Simulation summary

DFT (PBEsol) gives antifluorite dimagnesium carbide a G_Hill of 83.48 GPa, an E_Hill of 194.0 GPa, an elastic stiffness constant C11 of 285.1 GPa, an elastic stiffness constant C12 of 0.87 GPa and an elastic stiffness constant C44 of 57.59 GPa.

DFT-LDA gives FeIr4In3 (space group P4/mmm) (-2.4% biaxial strain in the (001) plane) an atomic volume of 15.1 Å^3/atom.

DFT-LDA predicts that Pb3CdS4 (space group Imma, No. 74) (remark: doubtful: it includes the strain energy of another functional's geometry) has an energy relative to the P4/mmm ordering of -12.43 meV/atom.

MACE-MPA-0 (machine-learned potential) gives RuCu3Al8 (space group C222, No. 21) a G_Hill of 44.83 GPa, an E_Hill of 119.4 GPa, a VRH Poisson's ratio of 0.332, a longitudinal sound speed in the polycrystalline material of 6.198 km/s, a shear sound speed (polycrystalline) of 3.108 km/s and an elastic-constant Debye temperature TD of 419.6 K.

mTASK predicts that ZrMoSi4C6 (space group Pmm2, No. 25) has a near-Fermi-level density of states (DOS, window half-width ≈ 0.4 eV) of 0.155 states/eV per atom.

MACE-MPA-0 (machine-learned potential) predicts that CoGe2 (space group Cmce) (+3% biaxial strain in the (100) plane) has a strain energy Es of 17.79 meV/atom and a mean in-plane stress (negative in compression) of 6.070 GPa.

DFT (PBEsol) gives a free-standing 2D crystal of TiSnSSe3 (remark: doubtful) a WF of 5.71 eV.

r2SCAN+rVV10 predicts that LaYbH2O4 (space group Pm, No. 6) ((100) in-plane biaxial strain of -1.6%) (remark: 4f levels left out) has a strain energy Es of 3.819 meV/atom and a mean in-plane stress (negative in compression) of -3.126 GPa.

r2SCAN meta-GGA gives AgCu2I4 (space group P-42m, No. 111) ((110) in-plane biaxial strain of +1%) an εzz (z normal to the (110) plane) of -0.959 %.

DFT (PBEsol) gives TiV2Co (space group Immm) (remark: without LO-TO splitting) an ω_max(Γ) of 314 1/cm.

DFT (PBEsol) predicts that Ir4Ni5Pt (space group Amm2) has a magnetic moment of 0.04 Bohr magnetons per atom.

HSE06 hybrid DFT gives Ca4Bi2O (space group I4/mmm, No. 139) (uniaxially strained by +0.5% along [100]) a calculated direct band gap of 1.792 eV, a direction-averaged hole mass mh (harmonic mean) of 0.213 m_e, a strain energy Es of 0.143 meV/atom and a longitudinal stress in uniaxial tension (+) or compression (−) of 0.423 GPa.